formula & symmetry & theory & result \\
\hline
CaMg4Au & Pmma & r2SCAN & unscreened plasma energy of free electrons 4.71 eV; least unscreened plasma energy over polarisations 3.52 eV; lowest plasmon 9.68 eV; plasmonic quality −ε1/ε2 at 633 nm 1.1; sunlight absorbed by an opaque piece 24 %; daylight through a 10 nm film 27 % \\
Ni$_6$InSb & #25 & r2SCAN & unscreened plasma energy of free electrons 4.17 eV; least unscreened plasma energy over polarisations 3.62 eV; lowest plasmon 14.74 eV; plasmonic quality −ε1/ε2 at 633 nm 0.41; sunlight absorbed by an opaque piece 39 %; daylight through a 10 nm film 32 % \\
Cu$_5$GaP & #123 & r2SCAN & unscreened plasma energy of free electrons 6.48 eV; least unscreened plasma energy over polarisations 6.17 eV; lowest plasmon 16.33 eV; plasmonic quality −ε1/ε2 at 633 nm 0.43; sunlight absorbed by an opaque piece 35 %; daylight through a 10 nm film 39 % \\
Y$_2$Cu$_7$ & #166 & r2SCAN & unscreened plasma energy of free electrons 3.90 eV; least unscreened plasma energy over polarisations 3.55 eV; lowest plasmon 10.34 eV; plasmonic quality −ε1/ε2 at 633 nm 0.92; sunlight absorbed by an opaque piece 31 %; daylight through a 10 nm film 38 % \\
Y$_3$Te$_2$Se & #12 & r2SCAN+rVV10 & unscreened plasma energy of free electrons 2.80 eV; least unscreened plasma energy over polarisations 1.95 eV; lowest plasmon 16.06 eV; plasmonic quality −ε1/ε2 at 633 nm 0.69; sunlight absorbed by an opaque piece 47 %; daylight through a 10 nm film 64 % \\
CaV2Ru3 & P4/mmm & r2SCAN & unscreened plasma energy of free electrons 2.95 eV; least unscreened plasma energy over polarisations 2.52 eV; lowest plasmon 10.95 eV; sunlight absorbed by an opaque piece 38 %; daylight through a 10 nm film 10 %; width of hyperbolic range 0.00 eV \\
HgPdRh$_2$O$_6$ & #65 & r2SCAN & unscreened plasma energy of free electrons 2.45 eV; least unscreened plasma energy over polarisations 1.47 eV; lowest plasmon 8.27 eV; sunlight absorbed by an opaque piece 65 %; daylight through a 10 nm film 42 %; width of hyperbolic range 0.00 eV \\
CuRuO$_3$ & #204 & r2SCAN+U & unscreened plasma energy of free electrons 2.71 eV; lowest plasmon 1.11 eV; width of clear window above plasmon 0.00 eV; sunlight absorbed by an opaque piece 66 %; daylight through a 10 nm film 54 %; mean interband ε2 from 800 to 2500 nm 6.7 \\